compound, space group, theory, remark, density of states within about 0.2 eV of the Fermi level [states/eV per atom]
tetragonal CsKAl2Pb2, P4mm, DFT-PBEsol, doubtful, 0.139